Computed values

r2SCAN run on Ag2TaV2Se6 (space group C2/m) finished: VB1–VB2 splitting in the spin channel of the VBM = 0.07 eV
r2SCAN+U+rVV10 run on Rb2WOCl5 (space group I4mm, no. 107) finished: VB1–VB2 splitting in the spin channel of the VBM = 0.50 eV
r2SCAN run on K9Eu3Si12O32F2 (space group P-1, no. 2) finished: VB1–VB2 splitting in the spin channel of the VBM = 0.01 eV, energy separation between the spin-up and spin-down valence-band maxima = 0.01 eV
r2SCAN+rVV10 run on Ce7FeBr12 (space group R-3, no. 148) finished: VB1–VB2 splitting in the spin channel of the VBM = 0.19 eV
r2SCAN+U run on BaMgTiF7 (space group P21/c, no. 14) finished: VB1–VB2 splitting in the spin channel of the VBM = 0.00 eV
r2SCAN run on Sr3PuRe2N8 (space group P-3m1, no. 164) finished: VB1–VB2 splitting in the spin channel of the VBM = 0.07 eV
r2SCAN+U run on RbK2UBr6 (space group R3, no. 146) finished: VB1–VB2 splitting in the spin channel of the VBM = 0.00 eV, energy separation between the spin-up and spin-down valence-band maxima = 2.56 eV
r2SCAN+rVV10 run on Cs2Bi2US6 (space group C2/m, no. 12) finished: VB1–VB2 splitting in the spin channel of the VBM = 0.00 eV
r2SCAN+U run on Li2Fe3(P2O7)2 (space group P21/c, no. 14) finished: VB1–VB2 splitting in the spin channel of the VBM = 0.04 eV
r2SCAN+U run on CsCrP2O7 (space group P21/c, no. 14) finished: VB1–VB2 splitting in the spin channel of the VBM = 0.00 eV
r2SCAN run on SrMnS2 (space group P21/c, no. 14) finished: VB1–VB2 splitting in the spin channel of the VBM = 0.00 eV
r2SCAN+rVV10 run on NaTc2Br8 (space group P-1, no. 2) finished: VB1–VB2 splitting in the spin channel of the VBM = 0.74 eV